Simulation summary

We ran RPBE//rev-vdW-DF2 on dissociation of adsorbed CH$_3$CH$_2$CH$_2$C into CH$_3$CH$_2$CHC* and H* on Al-terminated RuAl(100) (remark: not checked against measurements) and found that its reaction energy with each species adsorbed separately is 0.06 eV. When the reaction MoO(OH)Br2* → MoO2Br2* + H* on Si-terminated tetragonal MoSi2(112) is calculated with optB88-vdW//rev-vdW-DF2 (remark: this method puts whole depositions too far uphill; the surface itself rearranges), the reaction energy with each species adsorbed separately is -0.31 eV.